First-principles data

Crystal & Space group & Case & Theory & Remark & Result \\
\hline
tetragonal Ni$_{6}$CrAs & P4/mmm & - & GGA-PBEsol & - & near-Fermi-level density of states (DOS, window half-width ≈ 0.2 eV) 1.054 states/eV per atom; DOS spin polarization near E$_{F}$ 43.01 %; largest local magnetic moment (spin contribution) 1.894 μB \\
monoclinic Ni$_{4}$MnCo & Pm & on the lattice of CoPtNi4 & GGA-PBEsol & - & near-Fermi-level density of states (DOS, window half-width ≈ 0.2 eV) 1.219 states/eV per atom; DOS spin polarization near E$_{F}$ -51.64 %; largest local magnetic moment (spin contribution) 3.085 μB \\
tetragonal SiC (carborundum) & P-4m2 & +1% biaxial strain in the (001) plane & N12 & - & near-Fermi-level density of states (DOS, window half-width ≈ 0.2 eV) 0.223 states/eV per atom; energy relative to the unstrained structure 2.052 meV/atom; ⟨σ$_{∥}$⟩ (tension positive) 3.093 GPa \\
orthorhombic Ru$_{5}$NiMoTi & Pmm2 & - & DFT-LDA & - & near-Fermi-level density of states (DOS, window half-width ≈ 0.2 eV) 0.851 states/eV per atom \\
orthorhombic CoFeCrYC & Pmmm & - & optPBE-vdW & - & near-Fermi-level density of states (DOS, window half-width ≈ 0.2 eV) 0.918 states/eV per atom; DOS spin polarization near E$_{F}$ -8.97 %; largest local magnetic moment (spin contribution) 1.468 μB \\
monoclinic Ni$_{5}$PtCo$_{4}$ & C2/m & - & BEEF-vdW & - & near-Fermi-level density of states (DOS, window half-width ≈ 0.2 eV) 1.088 states/eV per atom; DOS spin polarization near E$_{F}$ -72.59 %; largest local magnetic moment (spin contribution) 1.725 μB \\
orthorhombic RhLaMg$_{2}$ & Cmcm & - & HSE & - & near-Fermi-level density of states (DOS, window half-width ≈ 0.2 eV) 0.458 states/eV per atom \\
VRe & P21/m & +1.5% shear strain between [010] and [100] & GGA-PBEsol & - & near-Fermi-level density of states (DOS, window half-width ≈ 0.2 eV) 0.592 states/eV per atom; Fermi-surface average of v$_{F}$ 5.306 10⁵ m/s; energy relative to the unstrained structure 1.405 meV/atom; shear stress 2.231 GPa \\
V & Im-3m & +0.75% uniaxial strain along [111] & EV93 & - & near-Fermi-level density of states (DOS, window half-width ≈ 0.2 eV) 1.766 states/eV per atom; Fermi-surface average of v$_{F}$ 3.930 10⁵ m/s \\
Ag2Cu7 & Immm & - & HSEsol & - & near-Fermi-level density of states (DOS, window half-width ≈ 0.2 eV) 0.254 states/eV per atom \\
rhombohedral Ti$_{2}$Zr$_{2}$CN$_{3}$ & R3m & +2.4% uniaxial strain along [0001], other dimensions held & GGA-PBEsol & - & near-Fermi-level density of states (DOS, window half-width ≈ 0.2 eV) 0.346 states/eV per atom; energy relative to the unstrained structure 8.695 meV/atom; σ (uniaxial, tension positive) 10.90 GPa \\
Sc2MnCdC & P4/mmm & - & PBEsol+SOC & not the ground state; doubtful & near-Fermi-level density of states (DOS, window half-width ≈ 0.2 eV) 0.678 states/eV per atom \\
TiCrP8 & C2 & - & GGA-PBEsol & - & near-Fermi-level density of states (DOS, window half-width ≈ 0.2 eV) 0.438 states/eV per atom; DOS spin polarization near E$_{F}$ -9.11 %; largest local magnetic moment (spin contribution) 0.302 μB \\
orthorhombic Al$_{4}$Cu$_{2}$Ir & Cmmm & at 4.5 GPa & r²SCAN & - & near-Fermi-level density of states (DOS, window half-width ≈ 0.2 eV) 0.222 states/eV per atom \\
FeIrPt6 & I4/mmm & -1% biaxial strain in the (001) plane & GGA-PBEsol & - & near-Fermi-level density of states (DOS, window half-width ≈ 0.2 eV) 0.897 states/eV per atom; DOS spin polarization near E$_{F}$ 6.08 %; largest local magnetic moment (spin contribution) 3.120 μB; magneto-crystalline anisotropy energy per atom (positive values indicate an easy axis) -0.350 meV/atom; MCA energy density (+ easy axis, − easy plane) -3.890 MJ/m³; atomic orbital magnetic moment (most magnetic element) 0.080 μB \\
hexagonal Cu$_{2}$YMg & P6$_{3}$/mmc & at 5 GPa & MGGAC & - & near-Fermi-level density of states (DOS, window half-width ≈ 0.2 eV) 0.698 states/eV per atom \\